DFT results

At the r2SCAN level, tin carbide (#156) shows a calculated smallest direct gap of 1.046 eV.